With r2SCAN-D4//ωB97X-D3(BJ), we obtain for the protonolysis reaction WOF4(g) + H2O2(g) → WO(OOH)F3(g) + HF(g) (remark: the same calculation in ωB97M-V missed its lab check on activation energies) an enthalpy of activation at 298 K (singlet pathway, from separated reactants) of 15.8 kJ mol⁻¹.
Calculations on the gas-phase protolysis Ni(CH2CHCH2)Cp + CH3CH2OH → Ni(CH3CH2O)Cp + CH3CHCH2 with ωB97M-V//ωB97X-D3(BJ) (remark: this method missed its lab check on activation energies; spin-contaminated) yield an enthalpy of activation at 298 K (singlet pathway, from separated reactants) of 69.3 kJ mol⁻¹.
With PW6B95-D3(BJ)//ωB97X-D3(BJ), we obtain for the protonolysis reaction Rh(CH2CHCH2)3(g) + HBr(g) → Rh(CH2CHCH2)2Br(g) + CH3CHCH2(g) (remark: the same calculation in ωB97M-V missed its lab check on activation energies) an enthalpy of activation at 298 K (singlet pathway, from separated reactants) of 20.5 kJ mol⁻¹.
Calculations on the protonolysis reaction Al(CH3)ClI(g) + HI(g) → AlClI2(g) + CH4(g) with PBE0-D3(BJ)//ωB97X-D3(BJ) (remark: the same calculation in ωB97M-V missed its lab check on activation energies) yield an enthalpy of activation at 298 K (singlet pathway, from separated reactants) of 5.0 kJ mol⁻¹.
With PBE0-D3(BJ)//ωB97X-D3(BJ), we obtain for the gas-phase protolysis BBr3 + PH3 → BBr2PH2 + HBr (remark: the same calculation in ωB97M-V missed its lab check on activation energies) an enthalpy of activation at 298 K (singlet pathway, from separated reactants) of 81.5 kJ mol⁻¹.
With r2SCAN-D4//ωB97X-D3(BJ), we obtain for the gas-phase abstraction Cu(Me-amd) + NH2 → Cu(CH3NC(CH3)NCH2) + NH3 (Me-amd: N,N'-dimethylacetamidinate) (remark: the same calculation in ωB97M-V missed its lab check on activation energies; the saddle lies below the separated products) a ΔH‡ (298 K, doublet path, vs. separated reactants) of -173.9 kJ mol⁻¹.
With CCSD(T)//ωB97X-D3(BJ), we obtain for the gas-phase abstraction reaction of O atoms with Zn(C2H5)2 to give Zn(CH3CH)(C2H5) and OH (remark: the same calculation in ωB97M-V missed its lab check on activation energies; the saddle lies below the separated products; its basis overbinds saddles with such heavy atoms, so the barrier is probably too low) an activation enthalpy at 298 K relative to the separated reactants on the triplet surface of -85.3 kJ mol⁻¹.
With ωB97M-V//ωB97X-D3(BJ) (ωB97X-V for some structures), we obtain for the gas-phase oxidative addition Ru(PhEt) + H2S → RuH(PhEt)(SH) (PhEt: ethylbenzene) (remark: this method missed its lab check on activation energies) an activation enthalpy at 298 K relative to the separated reactants on the triplet surface of -80.1 kJ mol⁻¹.
Calculations on the protonolysis reaction Mo(OH)2Cl3(g) + H2O(g) → Mo(OH)3Cl2(g) + HCl(g) with ωB97M-V//ωB97X-D3(BJ) (remark: this method missed its lab check on activation energies) yield a ΔH‡ (298 K, doublet path, vs. separated reactants) of 7.7 kJ mol⁻¹.
Calculations on the gas-phase ligand exchange Rh(hfac)(CO)2 + Al(CH3)2Cl → RhCl(CO)2 + Al(hfac)(CH3)2 (hfac: hexafluoroacetylacetonate) with ωB97M-V//ωB97X-D3(BJ) (remark: not checked against measurements; the saddle lies below the separated products) yield an enthalpy of activation at 298 K (singlet pathway, from separated reactants) of -52.2 kJ mol⁻¹.
With PBE0-D3(BJ)//ωB97X-D3(BJ), we obtain for the gas-phase abstraction reaction of Br atoms with Ta(CH3)3Cl2 to give Ta(CH2)(CH3)2Cl2 and HBr (remark: the same calculation in ωB97M-V missed its lab check on activation energies; the saddle lies below the separated products) a ΔH‡ (298 K, doublet path, vs. separated reactants) of 22.6 kJ mol⁻¹.
Calculations on SiH3N(CH3)2 + Si2Cl6 → CH3N(CH3)SiH2SiCl3 + SiHCl3 (silylation, gas phase) with ωB97M-V//ωB97X-D3(BJ) (remark: not checked against measurements) yield an enthalpy of activation at 298 K (singlet pathway, from separated reactants) of 200.1 kJ mol⁻¹.
With CCSD(T)//ωB97X-D3(BJ), we obtain for SiH2F2 + BH3 → SiH3F + BH2F (gas-phase ligand exchange) (remark: not checked against measurements) an enthalpy of activation at 298 K (singlet pathway, from separated reactants) of 56.6 kJ mol⁻¹.
With PBE0-D3(BJ)//ωB97X-D3(BJ), we obtain for the gas-phase abstraction reaction of O atoms with Ti(CH3)Cl3 to give Ti(CH2)Cl3 and OH (remark: the same calculation in ωB97M-V missed its lab check on activation energies; a lower saddle may exist) an activation enthalpy at 298 K relative to the separated reactants on the triplet surface of 5.1 kJ mol⁻¹.
With CCSD(T)//ωB97X-D3(BJ), we obtain for the protonolysis reaction HfI4(g) + H2O2(g) → Hf(OOH)I3(g) + HI(g) (remark: the same calculation in ωB97M-V missed its lab check on activation energies; its basis overbinds saddles with such heavy atoms, so the barrier is probably too low) an enthalpy of activation at 298 K (singlet pathway, from separated reactants) of -4.3 kJ mol⁻¹.
With PW6B95-D3(BJ)//ωB97X-D3(BJ), we obtain for the protonolysis reaction RhCl3(g) + PH3(g) → Rh(PH2)Cl2(g) + HCl(g) (remark: the same calculation in ωB97M-V missed its lab check on activation energies; the saddle lies below the separated products; a ground state's spin is unsure) an enthalpy of activation at 298 K (singlet pathway, from separated reactants) of -84.6 kJ mol⁻¹.
Calculations on the protonolysis reaction WBr5(g) + CH3OH(g) → W(CH3O)Br4(g) + HBr(g) with PBE0-D3(BJ)//ωB97X-D3(BJ) (remark: the same calculation in ωB97M-V missed its lab check on activation energies; strong spin-orbit coupling is left out) yield a ΔH‡ (298 K, doublet path, vs. separated reactants) of -6.5 kJ mol⁻¹.
Calculations on the protonolysis reaction MoH2(O)Cl2(g) + H2(g) → MoH3(O)Cl(g) + HCl(g) with CCSD(T)//ωB97X-D3(BJ) (ωB97X-V for some structures) (remark: the same calculation in ωB97M-V missed its lab check on activation energies; its basis overbinds saddles with such heavy atoms, so the barrier is probably too low) yield an enthalpy of activation at 298 K (singlet pathway, from separated reactants) of 125.8 kJ mol⁻¹.
With ωB97M-V//ωB97X-D3(BJ), we obtain for the protonolysis reaction IrCl3(g) + HCOOH(g) → Ir(HCOO)Cl2(g) + HCl(g) (remark: this method missed its lab check on activation energies; strong spin-orbit coupling is left out) an activation enthalpy at 298 K relative to the separated reactants on the triplet surface of -19.3 kJ mol⁻¹.
Calculations on the gas-phase abstraction Ti(CH3)2Cp2 + H → Ti(CH2)(CH3)Cp2 + H2 with PBE0-D3(BJ)//ωB97X-D3(BJ) (remark: the same calculation in ωB97M-V missed its lab check on activation energies) yield a ΔH‡ (298 K, doublet path, vs. separated reactants) of 5.9 kJ mol⁻¹.
With ωB97M-V//ωB97X-D3(BJ), we obtain for the protonolysis reaction RuF5(g) + CH3CH2OH(g) → Ru(CH3CH2O)F4(g) + HF(g) (remark: this method missed its lab check on activation energies; the saddle lies below the separated products) an enthalpic barrier on the quartet potential energy surface at 298 K with respect to infinitely separated reactants of -92.5 kJ mol⁻¹.
With CCSD(T)//ωB97X-D3(BJ), we obtain for the oxidative addition RhCl(CO)2(g) + HF(g) → RhHClF(CO)2(g) (remark: the same calculation in ωB97M-V missed its lab check on activation energies; its basis overbinds saddles with such heavy atoms, so the barrier is probably too low) an enthalpy of activation at 298 K (singlet pathway, from separated reactants) of 61.0 kJ mol⁻¹.
Calculations on the gas-phase abstraction Ti(N(CH3)2)2Cl2 + NH2 → Ti(CH3NCH2)(N(CH3)2)Cl2 + NH3 with PBE0-D3(BJ)//ωB97X-D3(BJ) (remark: the same calculation in ωB97M-V missed its lab check on activation energies) yield a ΔH‡ (298 K, doublet path, vs. separated reactants) of -9.5 kJ mol⁻¹.
Calculations on the protonolysis reaction MoF5(g) + N2H4(g) → Mo(NH2NH)F4(g) + HF(g) with PW6B95-D3(BJ)//ωB97X-D3(BJ) (remark: the same calculation in ωB97M-V missed its lab check on activation energies) yield a ΔH‡ (298 K, doublet path, vs. separated reactants) of -46.0 kJ mol⁻¹.
With PW6B95-D3(BJ)//ωB97X-D3(BJ), we obtain for the gas-phase abstraction WOF4 + GeH3 → WOF3 + GeH3F (remark: the same calculation in ωB97M-V missed its lab check on activation energies; the saddle lies below the separated products; strong spin-orbit coupling is left out) a ΔH‡ (298 K, doublet path, vs. separated reactants) of 0.7 kJ mol⁻¹.
Calculations on the protonolysis reaction SiBr(OH)3(g) + H2O(g) → Si(OH)4(g) + HBr(g) with ωB97M-V//ωB97X-D3(BJ) (remark: this method missed its lab check on activation energies) yield an enthalpy of activation at 298 K (singlet pathway, from separated reactants) of 41.5 kJ mol⁻¹.
With r2SCAN-D4//ωB97X-D3(BJ), we obtain for the protonolysis reaction SiH3CH3(g) + H2(g) → SiH4(g) + CH4(g) (remark: the same calculation in ωB97M-V missed its lab check on activation energies) an enthalpy of activation at 298 K (singlet pathway, from separated reactants) of 286.8 kJ mol⁻¹.
With r2SCAN-D4//ωB97X-D3(BJ), we obtain for the homogeneous gas reaction RhH(CO)4 + SiF2 → Rh(SiHF2)(CO)4 (bond insertion) (remark: the same calculation in ωB97M-V missed its lab check on activation energies) an enthalpy of activation at 298 K (singlet pathway, from separated reactants) of 51.7 kJ mol⁻¹.
With CCSD(T)//ωB97X-D3(BJ), we obtain for the protonolysis reaction SiHCl(CH3)2(g) + H2(g) → SiH2ClCH3(g) + CH4(g) (remark: the same calculation in ωB97M-V missed its lab check on activation energies) an enthalpy of activation at 298 K (singlet pathway, from separated reactants) of 289.1 kJ mol⁻¹.
Calculations on AlHF2 + SiH4 → AlH2F + SiH3F (gas-phase ligand exchange) with PBE0-D3(BJ)//ωB97X-D3(BJ) (remark: not checked against measurements; the saddle lies below the separated products) yield an enthalpy of activation at 298 K (singlet pathway, from separated reactants) of 42.8 kJ mol⁻¹.
Calculations on the gas-phase oxidative addition RhCl(CO) + HBr → RhHBrCl(CO) with CCSD(T)//ωB97X-D3(BJ) (remark: the same calculation in ωB97M-V missed its lab check on activation energies; its basis overbinds saddles with such heavy atoms, so the barrier is probably too low) yield an activation enthalpy at 298 K relative to the separated reactants on the triplet surface of 1.3 kJ mol⁻¹.
Calculations on the reaction Si(CH3)3(N(CH3)2)(g) + HBr(g) → SiBr(CH3)2(N(CH3)2)(g) + CH4(g) with ωB97M-V//ωB97X-D3(BJ) (remark: this method missed its lab check on activation energies) yield an enthalpy of activation at 298 K (singlet pathway, from separated reactants) of 107.4 kJ mol⁻¹.